| Crystal | Symmetry | Theory | Remark | Result |
|---|---|---|---|---|
| SnO$_{2}$ (100) on CsPbCl$_{3}$ (110) | - | r2SCAN+rVV10 | - | work of separation W$_{sep}$ 0.682 J m-2; minimum interfacial distance 2.47 Å; interface dipole Δ 1.01 eV |
| Fm-3m Pt(111) on I4/mcm Ta2Ni(110) | - | r2SCAN+rVV10 | - | work of separation W$_{sep}$ 6.32 J m-2; minimum interfacial distance 2.58 Å; contact potential difference Φ(Pt) − Φ(Ta$_{2}$Ni) 1.80 eV |
| ilmenite-type CuVO3 | R-3 | r²SCAN | - | density 5.47 g/cc; energy relative to competing phases -4 meV per atom; cohesive energy E$_{c}$ 5.33 eV per atom |
| interface of Hg$_{0.625}$Zn$_{0.375}$S$_{0.4375}$Se$_{0.5625}$ with CdS, pseudomorphic on InP(001) | - | HSE06 + spin-orbit coupling | - | conduction-band edge of CdS above that of Hg$_{0.625}$Zn$_{0.375}$S$_{0.4375}$Se$_{0.5625}$ 0.620 eV; valence-band edge of Hg$_{0.625}$Zn$_{0.375}$S$_{0.4375}$Se$_{0.5625}$ above that of CdS 0.677 eV; calculated energy gap of Hg$_{0.625}$Zn$_{0.375}$S$_{0.4375}$Se$_{0.5625}$ 0.795 eV; calculated energy gap of CdS 2.09 eV |
| BaSnO$_{3}$ (100) on As$_{2}$Te$_{3}$ (100) | - | r2SCAN+rVV10 | - | work of separation W$_{sep}$ 0.306 J m-2; minimum interfacial distance 3.06 Å; interface dipole Δ 0.718 eV |
| MgAl$_{2}$O$_{4}$ (100)/ZnCr$_{2}$O$_{4}$ (100) stack | - | r2SCAN+rVV10 with HSE06 band edges | - | valence-band edge of MgAl$_{2}$O$_{4}$ above that of ZnCr$_{2}$O$_{4}$ -1.68 eV; conduction-band edge of MgAl$_{2}$O$_{4}$ above that of ZnCr$_{2}$O$_{4}$ 1.33 eV |
| Sn (100) on CuTe (001) | - | r2SCAN+rVV10 | - | work of separation W$_{sep}$ 0.407 J m-2; minimum interfacial distance 3.37 Å; contact potential difference Φ(Sn) − Φ(CuTe) -0.489 eV |
| Ag (100) on Ba$_{3}$P$_{14}$ (011) | - | r2SCAN+rVV10 | - | minimum interfacial distance 2.42 Å; interface dipole Δ 0.513 eV |
| ZrRu (100)/Bi$_{2}$TeO$_{6}$ (010) | - | r2SCAN+rVV10 with HSE06 band edges | this method failed a lab check: a barrier's change between two metals on one substrate | n-type SBH 0.625 eV; p-type SBH 2.34 eV |
| N-terminated ε-Fe2N-structured Ta$_{2}$N ($\bar{1}$2$\bar{1}$1)/Cu$_{3}$Au (111) interface | - | r2SCAN+rVV10 | - | work of separation W$_{sep}$ 2.64 J m-2; adhesion energy W$_{ad}$ (capped at twice the metal's surface energy) 2.64 J m-2; wetting angle θ 51.4 °; interfacial distance 1.39 Å |
| Pn-3m Ag2O(110) on F-43m InP(110) | - | r2SCAN+rVV10 with HSE06 band edges | - | valence-band edge of Ag$_{2}$O above that of InP -0.0556 eV; conduction-band edge of Ag$_{2}$O above that of InP -0.407 eV |
| TiSi on Ga2AsP(001) | - | r²SCAN | - | interfacial energy γ 0.747 J m-2 |